First-principles data

| crystal | space group | method | remark | average DOS within approximately ±0.4 eV of the Fermi level [states/eV per atom] |
|---|---|---|---|---|
| barium indium telluride (Ba₂InTe₄) | P2₁/m, monoclinic | BEEF-vdW | doubtful: the k-points may have missed a band edge, or a crossing of bands | 0.041 |